Computed values

compound & symmetry & system & theory & remark & result \\
\hline
Zr3BC2 & I4/mmm & at 16 GPa & optB88-vdW & - & electronic DOS in a window of about ±0.2 eV centered on the Fermi energy 0.269 states/eV per atom \\
Cu$_{2}$SeI$_{2}$ & No. 47 & - & r²SCAN+D3(BJ) & - & electronic DOS in a window of about ±0.2 eV centered on the Fermi energy 0.926 states/eV per atom \\
Al & Fm-3m & - & GGA-PBE & - & electronic DOS in a window of about ±0.2 eV centered on the Fermi energy 0.381 states/eV per atom; average electron speed at the Fermi level 15.05 10⁵ m/s \\
TiCu$_{3}$O$_{4}$ & No. 10 & at p = 1.5 GPa & WC & - & electronic DOS in a window of about ±0.2 eV centered on the Fermi energy 0.149 states/eV per atom; spin polarization near the Fermi level -35.67 %; maximum spin magnetic moment on a single atom 0.522 Bohr magnetons \\
In$_{2}$BiF & No. 129 & (001) biaxial strain, ε = -0.8% & LDA & - & electronic DOS in a window of about ±0.2 eV centered on the Fermi energy 0.259 states/eV per atom; strain energy E$_{s}$ 0.704 meV/atom; average in-plane stress (tensile positive) -0.632 GPa \\
LiMg$_{7}$ & No. 187 & +1% equibiaxial strain in (0001), other strain components zero & GGA-PBEsol & - & electronic DOS in a window of about ±0.2 eV centered on the Fermi energy 0.390 states/eV per atom; strain energy E$_{s}$ 1.130 meV/atom; average in-plane stress (tensile positive) 0.832 GPa \\
GaSb & P4/mmm & - & GGA-PBEsol & - & electronic DOS in a window of about ±0.2 eV centered on the Fermi energy 0.459 states/eV per atom; average electron speed at the Fermi level 10.98 10⁵ m/s \\
CoAuCu$_{2}$Sn$_{4}$ & No. 10 & (001) biaxial strain, ε = -3% & SCAN & - & electronic DOS in a window of about ±0.2 eV centered on the Fermi energy 0.445 states/eV per atom \\
fluorite-type platinum dialuminide & No. 225 & (001) biaxial strain, ε = -2% & r²SCAN & - & electronic DOS in a window of about ±0.2 eV centered on the Fermi energy 0.377 states/eV per atom; average electron speed at the Fermi level 10.23 10⁵ m/s \\
Ti$_{3}$Zn & No. 25 & +1.5% equibiaxial strain in (001), other strain components zero & GGA-PBEsol & - & electronic DOS in a window of about ±0.2 eV centered on the Fermi energy 1.067 states/eV per atom; average electron speed at the Fermi level 1.446 10⁵ m/s; strain energy E$_{s}$ 3.886 meV/atom; average in-plane stress (tensile positive) 3.787 GPa \\
CoNbSe$_{4}$ & No. 187 & - & GGA-PBE & - & electronic DOS in a window of about ±0.2 eV centered on the Fermi energy 0.801 states/eV per atom \\
Ga$_{2}$Al$_{2}$N$_{3}$As & No. 156 & - & SCAN & doubtful: the average over energy may be far from the value at the Fermi level itself, and can even change the other way & electronic DOS in a window of about ±0.2 eV centered on the Fermi energy 0.099 states/eV per atom \\
NiB & P63/mmc & +1% biaxial strain in the (0001) plane & GGA-PBEsol & - & electronic DOS in a window of about ±0.2 eV centered on the Fermi energy 0.551 states/eV per atom; average electron speed at the Fermi level 3.835 10⁵ m/s; strain energy E$_{s}$ 1.367 meV/atom; average in-plane stress (tensile positive) 2.829 GPa \\
CrFeI$_{4}$ & No. 8 & - & LAK & - & electronic DOS in a window of about ±0.2 eV centered on the Fermi energy 0.604 states/eV per atom; spin polarization near the Fermi level -49.52 %; maximum spin magnetic moment on a single atom 3.788 Bohr magnetons \\
HfPtSe$_{2}$Te$_{2}$ & No. 10 & at p = 6 GPa & TPSS & - & electronic DOS in a window of about ±0.2 eV centered on the Fermi energy 0.279 states/eV per atom \\
Hf$_{2}$NSe & No. 25 & fixed Hf$_{2}$NS cell & LDA & - & electronic DOS in a window of about ±0.2 eV centered on the Fermi energy 0.453 states/eV per atom; average electron speed at the Fermi level 4.039 10⁵ m/s \\